DFT results

[rev-vdW-DF2//r²SCAN+rVV10] clean ruthenium (0001) surface, reaction HfCl4 → HfCl3* + Cl* at a full inhibitor layer of diethyl sulfide (bound by Et2S → C2H5S* + C2H5*; 2.5 per nm²), less one molecule per cell,, 1.57 nm² supercell (remark: not checked against measurements; an unconfirmed saddle): E_TS − E(separated reactants) = -2.17 eV, activation barrier relative to the adsorbed state = 0.27 eV, TS energy on the inhibited surface relative to that on the uninhibited surface, each at its best site = 0.15 eV
[rev-vdW-DF2//r²SCAN+rVV10] bare C54 TiSi2(001) surface, reaction [C4H9O3P]H* + MoCl5 → [C4H9O3P]MoCl4* + HCl at a full inhibitor layer of butylphosphonic acid (bound by BuPO3H2 → PC4H10O3* + H*; 3.8 per nm²), 1.57 nm² supercell (remark: not checked against measurements; from a constrained structure, not a true saddle; the constraint may raise the top; the products lie above the transition state; the slab has a lower form): E_TS − E(separated reactants) = -0.26 eV
[rev-vdW-DF2//r²SCAN+rVV10] amorphous WO3 with an OH density of 4.1 nm⁻², as a model of native W oxide, reaction O-H* + MoCl5 → O-MoCl4* + HCl at a full inhibitor layer of butylphosphonic acid (bound by BuPO3H2 + OH* → PC4H10O3* + H2O; 1.4 per nm²), less one molecule per cell,, 1.46 nm² supercell (remark: not checked against measurements; one patch of a glass that a learned potential made): E_TS − E(separated reactants) = -0.19 eV, activation barrier relative to the adsorbed state = 0.61 eV, TS energy on the inhibited surface relative to that on the uninhibited surface, each at its best site = -0.08 eV, energy of the adsorbed products relative to the separated reactants = -0.79 eV, reaction energy from the separated reactants to the separated products = -0.49 eV
[r²SCAN+rVV10] bare (100) face of TiN, reaction [C3H7O]* + Ru(EtCp)2 → EtCp* + [C3H7O]Ru(EtCp) (Ru(EtCp)2 = bis(ethylcyclopentadienyl)ruthenium) at a full inhibitor layer of isopropanol (bound by iPrOH → C3H7O* + ½ H2; 5.0 per nm²), less one molecule per cell,, 1.78 nm² supercell (remark: not checked against measurements; from a constrained structure, not a true saddle): E_TS − E(separated reactants) = 5.01 eV, activation barrier relative to the adsorbed state = 5.70 eV
[r²SCAN on r²SCAN+rVV10 geometries] compacted amorphous SiO2, reaction Si-O + H2O → Si-OH + H-O of one molecule with one Si-O bond, at a typical Si–O–Si linkage of 143°, breaking bond 1.61 Å, target Si bonded to 4 O, leaving O to 2 Si (remark: barely checked against measurements; the glass is a bond-switching model; probably about 0.2 eV too low, to judge by coupled cluster on molecules): transition-state energy relative to the gas-phase molecule and pristine glass = 1.82 eV
[rev-vdW-DF2//r²SCAN+rVV10] a-TiO2 with an OH site density of 4.1 sites/nm², reaction MoCl5 → MoCl4* + Cl* at a full inhibitor layer of aniline (bound by aniline + OH* → C6H6N* + H2O; 2.7 per nm²), less one molecule per cell,, 1.46 nm² supercell (remark: not checked against measurements; one patch of a glass that a learned potential made): E_TS − E(separated reactants) = -0.49 eV, activation barrier relative to the adsorbed state = 1.06 eV, TS energy on the inhibited surface relative to that on the uninhibited surface, each at its best site = 0.62 eV, energy of the adsorbed products relative to the separated reactants = -1.09 eV
[ωB97M-V//r²SCAN+rVV10] β-Si3N4(0001) with 6.0 OH and 6.0 NH per nm², reaction O-H* + Ru(EtCp)2 → O-Ru(EtCp)* + EtCpH (Ru(EtCp)2 = bis(ethylcyclopentadienyl)ruthenium) at a full inhibitor layer of bis(dimethylamino)dimethylsilane (bound by SiMe2(NMe2)2 + H* → SiC4H12N* + C2H7N; 2.0 per nm²), less one molecule per cell,, 1.50 nm² cell (remark: not checked against measurements; from a constrained structure, not a true saddle; the slab has a lower form): E_TS − E(separated reactants) = 0.48 eV, activation barrier relative to the adsorbed state = 1.74 eV, TS energy on the inhibited surface relative to that on the uninhibited surface, each at its best site = -0.61 eV
[optB88-vdW//r²SCAN+rVV10] clean tungsten (110) surface, reaction [CHO2]* + Hf(NMe2)4 → NMe2* + [CHO2]Hf(NMe2)3* (Hf(NMe2)4 = tetrakis(dimethylamido)hafnium) at a full inhibitor layer of HCOOH (bound by HCOOH → CHO2* + ½ H2; 7.4 per nm²), 1.48 nm² supercell (remark: not checked against measurements; from a constrained structure, not a true saddle): E_TS − E(separated reactants) = 4.01 eV, activation barrier relative to the adsorbed state = 5.30 eV
[rev-vdW-DF2//r²SCAN+rVV10] a-Al2O3 with an OH site density of 7.2 sites/nm², reaction [C5H7O2]* + Mo(NMe2)4 → NMe2* + [C5H7O2]Mo(NMe2)3* (Mo(NMe2)4 = tetrakis(dimethylamido)molybdenum) at a full inhibitor layer of acetylacetone (enol) (bound by Hacac + OH* → C5H7O2* + H2O; 3.6 per nm²), less one molecule per cell,, 1.11 nm² supercell (remark: not checked against measurements; a higher saddle may lie on the way; an unconfirmed saddle; one patch of a glass that a learned potential made; the slab has a lower form): E_TS − E(separated reactants) = 2.03 eV, activation barrier relative to the adsorbed state = 2.65 eV
[HSE06-D3(BJ)//r²SCAN+rVV10 with a CCSD(T) cluster correction] Si(111) with one H on each top Si atom, etch step I(g) → I (on the site's own Ge), with the surface's Ge-I parted (the first reaction of I• near the Ge-Si back bond of (*Si)GeI3), 1.15 nm² surface cell (remark: this method missed its lab check on barriers; a barrierless path may exist; another bond may react more easily; its electronic state is in doubt; semilocal DFT tends to lower or remove radicals' barriers; without the halogen atom's spin-orbit coupling): transition-state energy vs. reactants at infinite separation = 0.90 eV
[rev-vdW-DF2//r²SCAN+rVV10] clean molybdenum (110) surface, reaction [C5H14NSi]* + SiH2(NEt2)2 → NEt2* + [C5H14NSi]SiH2(NEt2)* (SiH2(NEt2)2 = bis(diethylamino)silane) at a full inhibitor layer of (dimethylamino)trimethylsilane (bound by SiMe3(NMe2) → SiC5H14N* + ½ H2; 2.0 per nm²), 1.54 nm² supercell (remark: not checked against measurements; from a constrained structure, not a true saddle): E_TS − E(separated reactants) = 2.79 eV, activation barrier relative to the adsorbed state = 3.31 eV
[optB88-vdW//r²SCAN+rVV10] bare Cu(111), reaction HfCp(NMe2)3 → Hf(C5H5)(NMe2)2* + NMe2* (HfCp(NMe2)3 = (cyclopentadienyl)tris(dimethylamido)hafnium) at a full inhibitor layer of 2,2,6,6-tetramethyl-3,5-heptanedione (enol) (bound by Hthd → C11H19O2* + ½ H2; 1.3 per nm²), 1.48 nm² cell (remark: not checked against measurements; an unconfirmed saddle; the inhibitors move aside, over an unknown barrier): E_TS − E(separated reactants) = 0.98 eV, activation barrier relative to the adsorbed state = 2.21 eV, TS energy on the inhibited surface relative to that on the uninhibited surface, each at its best site = 1.37 eV